formula & space group & method & average Pd-site bond length (first coordination sphere) [angstrom] \\
\hline
Hf1 Pd3 Si4 & Pm & PBEsol & 2.554 \\